Calculated properties

At the r²SCAN level, Ba4IrAg2 (C2/m) shows an optical reflectivity R at 450 nm of 45 %, an optical reflectivity R at 550 nm of 43 %, an optical reflectivity R at 633 nm of 46 % and an optical reflectivity R at 650 nm of 46 %.
At the r²SCAN level, IrPtGa4 (I41/amd) shows an optical reflectivity R at 450 nm of 40 %, an optical reflectivity R at 550 nm of 65 %, an optical reflectivity R at 633 nm of 81 % and an optical reflectivity R at 650 nm of 82 %.
According to r²SCAN, Ca2Pd2Al (Immm) has an optical reflectivity R at 450 nm of 50 %, an optical reflectivity R at 550 nm of 61 %, an optical reflectivity R at 633 nm of 62 % and an optical reflectivity R at 650 nm of 62 %.
At the r²SCAN level, Ca2Au4InGe3 (P-4m2) shows an optical reflectivity R at 450 nm of 48 %, an optical reflectivity R at 550 nm of 44 %, an optical reflectivity R at 633 nm of 53 % and an optical reflectivity R at 650 nm of 56 %.
At the r²SCAN level, Ta8NbMo2 (C2/m) shows an optical reflectivity R at 450 nm of 49 %, an optical reflectivity R at 550 nm of 50 %, an optical reflectivity R at 633 nm of 52 % and an optical reflectivity R at 650 nm of 52 %.
At the r²SCAN+rVV10 level, Y8GaGe3Se4 (R-3m) shows an optical reflectivity R at 450 nm of 33 %, an optical reflectivity R at 550 nm of 33 %, an optical reflectivity R at 633 nm of 35 % and an optical reflectivity R at 650 nm of 36 %.
According to r²SCAN, BaCuSn2 (Cmcm) has an optical reflectivity R at 450 nm of 56 %, an optical reflectivity R at 550 nm of 51 %, an optical reflectivity R at 633 nm of 50 % and an optical reflectivity R at 650 nm of 50 %.
According to r²SCAN, Zr2Ir (I4/mcm) has an optical reflectivity R at 450 nm of 50 %, an optical reflectivity R at 550 nm of 54 %, an optical reflectivity R at 633 nm of 55 % and an optical reflectivity R at 650 nm of 54 %.
At the r²SCAN level, IrCu4Zn4 (I4/mmm) shows an optical reflectivity R at 450 nm of 58 %, an optical reflectivity R at 550 nm of 67 %, an optical reflectivity R at 633 nm of 67 % and an optical reflectivity R at 650 nm of 67 %.
At the r²SCAN level, Eu2IrGa3 (P63/mmc) shows an optical reflectivity R at 450 nm of 45 %, an optical reflectivity R at 550 nm of 49 %, an optical reflectivity R at 633 nm of 49 % and an optical reflectivity R at 650 nm of 50 %.
At the r²SCAN+rVV10 level, Bi2SbAs (R-3m) shows an optical reflectivity R at 450 nm of 96 %, an optical reflectivity R at 550 nm of 95 %, an optical reflectivity R at 633 nm of 95 % and an optical reflectivity R at 650 nm of 95 %.
At the r²SCAN level, La4AgGa12 (Im-3m) shows an optical reflectivity R at 450 nm of 64 %, an optical reflectivity R at 550 nm of 69 %, an optical reflectivity R at 633 nm of 65 % and an optical reflectivity R at 650 nm of 65 %.
According to r²SCAN, Sr2Cu4AlSi (P-3m1) has an optical reflectivity R at 450 nm of 43 %, an optical reflectivity R at 550 nm of 60 %, an optical reflectivity R at 633 nm of 63 % and an optical reflectivity R at 650 nm of 63 %.
At the r²SCAN level, SrAg2BSe4 (I222) shows an optical reflectivity R at 450 nm of 23 %, an optical reflectivity R at 550 nm of 14 %, an optical reflectivity R at 633 nm of 12 % and an optical reflectivity R at 650 nm of 13 %.
At the r²SCAN level, Y2RhGa8 (P4/mmm) shows an optical reflectivity R at 450 nm of 65 %, an optical reflectivity R at 550 nm of 63 %, an optical reflectivity R at 633 nm of 63 % and an optical reflectivity R at 650 nm of 64 %.
At the r²SCAN level, TaV4B6 (Cmmm) shows an optical reflectivity R at 450 nm of 48 %, an optical reflectivity R at 550 nm of 51 %, an optical reflectivity R at 633 nm of 53 % and an optical reflectivity R at 650 nm of 53 %.
According to r²SCAN, Y2ScZnO (P4/mmm) has an optical reflectivity R at 450 nm of 51 %, an optical reflectivity R at 550 nm of 55 %, an optical reflectivity R at 633 nm of 54 % and an optical reflectivity R at 650 nm of 53 %.
At the r²SCAN level, La6NiGe2 (P-62m) shows an optical reflectivity R at 450 nm of 55 %, an optical reflectivity R at 550 nm of 53 %, an optical reflectivity R at 633 nm of 55 % and an optical reflectivity R at 650 nm of 55 %.
According to r²SCAN, CaCdSn (P-62m) has an optical reflectivity R at 450 nm of 58 %, an optical reflectivity R at 550 nm of 61 %, an optical reflectivity R at 633 nm of 63 % and an optical reflectivity R at 650 nm of 63 %.
According to r²SCAN+U, LaNiO2 (P4/mmm) has an optical reflectivity R at 450 nm of 23 %, an optical reflectivity R at 550 nm of 18 %, an optical reflectivity R at 633 nm of 18 % and an optical reflectivity R at 650 nm of 18 %.
According to r²SCAN, HfNiZn (P-62m) has an optical reflectivity R at 450 nm of 58 %, an optical reflectivity R at 550 nm of 57 %, an optical reflectivity R at 633 nm of 53 % and an optical reflectivity R at 650 nm of 51 %.
At the r²SCAN level, YAu3Zn2 (P63/mmc) shows an optical reflectivity R at 450 nm of 52 %, an optical reflectivity R at 550 nm of 69 %, an optical reflectivity R at 633 nm of 71 % and an optical reflectivity R at 650 nm of 71 %.
According to r²SCAN, Zr6CuAl (I4/mmm) has an optical reflectivity R at 450 nm of 51 %, an optical reflectivity R at 550 nm of 53 %, an optical reflectivity R at 633 nm of 60 % and an optical reflectivity R at 650 nm of 61 %.
At the r²SCAN level, CaZn2Ge2 (C2/m) shows an optical reflectivity R at 450 nm of 55 %, an optical reflectivity R at 550 nm of 55 %, an optical reflectivity R at 633 nm of 56 % and an optical reflectivity R at 650 nm of 56 %.